Calculated properties

Calculations on a surface Hf atom (bonded to 6 O, and to N of the adsorbate; 1.5 Å below the adsorbate-free surface's top heavy atom) beside intact adsorbed ZrCp(NMe2)3 on hydroxylated monoclinic HfO2(-111), with 2.3 terminal OH and 2.3 bridging OH per nm² (coverage 0.76 per nm²) with r²SCAN on r²SCAN+rVV10 geometries yield a Bader effective charge of hafnium in the ground state of 2.66 e and a Q_Bader of Hf (final state, incl. core-hole charge) of 2.78 e.